Relaxed structures from a DFT study of Pb on Ga's site in Ga3AlP4 (P-43m)

They can include metastable forms and reference structures, such as a clean host or a free molecule. Learned potentials proposed many of the starting structures, and made any amorphous part.

A periodic cell (Al6Ga17P24Pb, net moment 1 μB), relaxed in DD-RSH-CAM:
48
Lattice="-5.4595 -5.4595 5.4595 -5.4595 5.4595 5.4595 -5.4595 0 -10.9189" pbc="T T T"
P -6.954 1.188 -6.682
Ga -8.14 -2.729 -5.49
Al -5.443 -0.056 -5.42
Ga -8.218 2.727 -5.448
P -9.398 -4.275 -4.258
P -6.805 -1.397 -4.065
P -4.077 1.34 -4.107
P -9.564 1.356 -4.09
P -12.271 4.089 -4.105
Pb -10.902 -2.746 -2.741
Ga -8.136 0.037 -2.743
Ga -2.718 -0.024 -2.739
Ga -10.909 2.728 -2.739
P -4.087 -1.361 -1.351
P -12.253 1.357 -1.386
P -6.781 1.384 -1.373
P -9.548 4.089 -1.37
P -9.402 -1.218 -1.217
Ga -8.138 -2.742 0.036
Al -10.909 0.039 0.033
Al -5.454 -0.005 -0.007
Ga -8.18 2.721 -0.014
P -12.245 -1.399 1.336
P -4.084 1.345 1.341
P -6.81 4.095 1.335
P -6.796 -1.355 1.384
P -9.55 1.389 1.379
Ga -10.887 -2.74 2.701
Ga -5.472 -2.74 2.74
Ga -13.589 -0.058 2.729
Ga -2.769 -0.058 2.715
Ga -8.18 0.01 2.722
Ga -5.451 2.72 2.677
Ga -10.903 2.72 2.766
P -6.821 -4.118 4.091
P -9.564 -1.357 4.06
P -4.116 -1.398 4.107
P -12.273 1.346 4.102
P -6.807 1.389 4.063
P -4.092 4.064 4.051
Ga -8.218 -2.741 5.407
Al -5.45 0.039 5.411
Al -5.457 5.403 5.406
Al -10.905 -0.005 5.451
Ga -8.178 2.721 5.455
P -6.954 -1.219 6.665
P -9.576 1.384 6.816
Ga -8.222 0.037 8.186

A periodic cell (Al6Ga17P24Pb, charge -1), relaxed in DD-RSH-CAM:
48
Lattice="-5.4595 -5.4595 5.4595 -5.4595 5.4595 5.4595 -5.4595 0 -10.9189" pbc="T T T"
Ga -8.208 -0.029 -8.164
P -9.583 -1.378 -6.788
P -6.871 1.281 -6.764
Ga -8.122 -2.725 -5.503
Ga -8.188 2.727 -5.486
Al -5.482 -0.025 -5.435
P -9.171 -4.539 -4.502
P -4.071 1.322 -4.098
P -9.542 1.351 -4.117
P -6.83 -1.37 -4.049
Pb -10.664 -2.804 -2.928
Ga -10.88 2.732 -2.774
Ga -5.418 2.696 -2.751
Ga -5.461 -2.711 -2.677
Ga -8.181 0.03 -2.696
Ga -2.713 -0.026 -2.724
P -12.23 1.394 -1.42
P -6.797 1.387 -1.364
P -9.566 4.101 -1.36
P -6.833 -4.09 -1.338
P -4.097 -1.35 -1.329
P -9.453 -1.18 -1.153
Ga -8.174 -2.708 0.048
Al -5.478 -0.003 0.005
Ga -8.207 2.722 -0.004
Al -10.959 0.058 0.055
P -4.082 1.322 1.334
P -6.819 4.085 1.337
P -12.234 -1.432 1.361
P -1.371 -1.367 1.365
P -6.814 -1.348 1.408
P -9.586 1.409 1.401
Ga -13.573 -0.083 2.748
Ga -8.207 0.025 2.734
Ga -5.451 2.689 2.659
Ga -5.482 -2.718 2.764
P -4.124 4.035 4.03
P -6.835 -4.099 4.109
P -9.575 -1.36 4.071
P -6.82 1.391 4.073
Ga -8.218 -2.71 5.446
Al -5.493 0.03 5.447
Al -5.478 5.371 5.385
Al -10.92 0.004 5.458
Ga -8.194 2.719 5.471
P -6.975 -1.214 6.73
P -9.605 1.398 6.834
Ga -8.241 0.045 8.214
